Computed values

PBEsol gives a (010) slab of Ru-Ni compound RuNi$_5$ in Pmmn (7.5 Å film) a mean density of states in a window of roughly ±0.2 eV centred on E$_F$ of 1.792 states/eV per atom, a spin polarization around the Fermi energy of -7.85 % and a maximum spin magnetic moment on a single atom of 0.296 Bohr magnetons.
SevenNet-0+D3(BJ) (machine-learned potential) predicts that As$_2$OSe$_2$ in C2/m has a mean atomic volume of 20.9 Å3/atom.